Within DFT (PBEsol), S substituting for Si (SSi) in MnP-type nickel monosilicide (remark: not checked against measurements) is found to have a change in formation energy at a hydrostatic volume change of -1.5% of 21 meV, a change in formation energy at a hydrostatic volume change of +1.5% of -21 meV, a change in formation energy at -2% biaxial strain in the (001) plane of 25 meV, a change in formation energy at +2% biaxial strain in the (001) plane of -53 meV, a change in formation energy at -1% strain under uniaxial stress along [100] of 1 meV and a change in formation energy at +1% strain under uniaxial stress along [100] of -4 meV. Pd substituting for Si (PdSi) in 4H-silicon carbide (ground-state configuration in each charge state) was studied in hybrid DFT (HSE06) (remark: not checked against measurements), where its change in formation energy at a hydrostatic volume change of -1.5% (charge -1, Fermi level at the valence band top) equals 161 meV, its change in formation energy at a hydrostatic volume change of +1.5% (charge -1, Fermi level at the valence band top) equals -157 meV, its change in formation energy at -2% biaxial strain in the (001) plane (charge -1, Fermi level at the valence band top) equals 283 meV, its change in formation energy at +2% biaxial strain in the (001) plane (charge -1, Fermi level at the valence band top) equals -470 meV, its change in formation energy at -1% strain under uniaxial stress along [100] in the most favourable orientation (charge -1, Fermi level at the valence band top) equals 3 meV and its change in formation energy at +1% strain under uniaxial stress along [100] in the most favourable orientation (charge -1, Fermi level at the valence band top) equals -113 meV.